DFT results

Within HSE06, the In_Si–O_i center in c-silicon (charge 0, spin 1/2, about Cs symmetry, nucleus: Si with 3 Si at 2.32 to 2.35 Å and 1 In at 2.53 Å, 3.79 Å from the atom with the most spin) (remark: the isotropic part lacks core polarization) is found to have a ²⁹Si A-tensor principal component of least magnitude of -30.0 MHz, a ²⁹Si hyperfine parameter A2 (principal values ordered by magnitude) of -31.5 MHz and a ²⁹Si principal hyperfine coupling constant of largest magnitude of -80.9 MHz.
Within HSE06, In_Si in 4H-silicon carbide (4H polytype, charge 0, spin 1/2, on the hexagonal site of Si, about C1 symmetry, nucleus: Si with 4 C at 1.86 to 1.89 Å, 5.01 Å from the atom with the most spin) (remark: rough, as it's sensitive to the k-mesh; the isotropic part lacks core polarization) is found to have a ²⁹Si A-tensor principal component of least magnitude of 13.8 MHz, a ²⁹Si hyperfine parameter A2 (principal values ordered by magnitude) of 22.0 MHz and a ²⁹Si principal hyperfine coupling constant of largest magnitude of 22.7 MHz.